Simulation summary

HfN7NbZr5 (R3m), neutral zirconium vacancy (V_Zr) (site 1 of 5), 42-atom cell, from the pure elements by HSE06 hybrid DFT (remark: doubtful: it includes the strain energy of another functional's geometry) => ΔEf 2.2 eV
CoNb4Ru5 (C2/m), (110) surface, 11.9 Å film by PET-OMat-S (machine-learned potential) => surface energy σ 2.5 J/m²
Ga5IrU (P4/mmm), silicon on the gallium site (Si_Ga) (12-fold site), 1 in 20 by HSE06 hybrid DFT => substitution energy E_sub 0.1 eV
BaCoO2 (P3121), neutral H interstitial, 36-atom cell by r²SCAN+rVV10 => total spin moment per cell 26 μB, largest local magnetic moment (spin contribution) 2.532 μB
As2CaO8Sn (C2/m), neutral calcium vacancy (V_Ca), 48-atom cell by BLYP => total spin moment per cell 2 μB, largest local magnetic moment (spin contribution) 0.495 μB
HgSe4SiTl2 (I-42m) by WC => calculated Eg 0.8 eV
Ag2GeHgSe4 (I-42m), (100) surface, 5.9 Å film by r2SCAN meta-GGA => surface energy σ 0.4 J/m²
B20 PtAl (P213) by HISS => density of states within about 0.4 eV of the Fermi energy 0.186 states/eV per atom
BaCuGa2 (Cmcm) by HSE06 hybrid DFT => volume 23 Å3/atom
Al4IrNiRu4 (P4mm), (110) surface, 8.3 Å film by HSE06 hybrid DFT (remark: doubtful: it includes the strain energy of another functional's geometry) => surface energy σ 2.4 J/m²
alpha-B (R-3m), (10-11) surface, 8.0 Å film by r2SCAN meta-GGA => mean nearest-neighbour (NN) spacing 1.688 angstrom, film thickness measured between the outermost atomic centers 6.678 angstrom, minimum distance between any two atoms 1.582 angstrom
BaPtAuAs2 (P4/nmm), neutral Pt-on-As antisite (5-fold site), 30-atom cell by DFT (PBEsol) => density of states within about 0.4 eV of the Fermi energy 0.391 states/eV per atom
Sr4Fe4O11 (Cmmm), F substituting for O (site 1 of 3), 1 in 22 by DFT (PBEsol) (remark: not the ground state) => substitution energy E_sub -1.3 eV
Pb6S2Se3Te (C2/m) by DFT-LDA (remark: doubtful: it includes the strain energy of another functional's geometry) => ΔEf -0.6 eV atom⁻¹
double perovskite Ba2CoO6Re, neutral cobalt vacancy (V_Co), 40-atom cell by DFT (PBEsol) (remark: not the ground state) => calculated HOMO-LUMO gap 0.000 eV
CoHgS2 (R-3m) by r2SCAN meta-GGA => volume 18 Å3/atom
In2Pt9W (P4/mmm) by PET-MAD-S 1.6 (machine-learned potential) => ΔEf -0.4 eV atom⁻¹
ordered Sc2Ga0.5Al0.5N (P-6m2) by PET-OMAD-S (machine-learned potential) => GH 69.09 GPa, Young's modulus (Voigt–Reuss–Hill average) 169.4 GPa, elastic modulus C11 198.7 GPa, elastic modulus C12 66.00 GPa, elastic modulus C13 48.26 GPa, elastic modulus C33 205.7 GPa
CuTi5 (Cmmm), (100) surface, 6.0 Å film by DFT (PBEsol) => density of states within about 0.2 eV of the Fermi energy 1.772 states/eV per atom
ReS4Se2W2 (Cm) by r²SCAN+D3(BJ) => mean layer spacing 6.300 angstrom
PtPdS4 (C2/m) by DFT-LDA => mh* (harmonic average over directions) 1.669 m_e
ordered Ba0.5Sr0.5Bi2S6 (C2/m) by r²SCAN+SOC (remark: doubtful: it includes the strain energy of another functional's geometry) => ΔEf -0.3 eV atom⁻¹
HfInPd2 (P4/mmm), neutral antisite hafnium on the indium sublattice (Hf_In), 32-atom cell, from the pure elements by optB88-vdW (remark: doubtful: it includes the strain energy of another functional's geometry) => ΔEf -0.3 eV
Al2CuIrRu2 (P4/mmm), (110) surface, 8.4 Å film by BEEF-vdW => calculated Eg 0.0 eV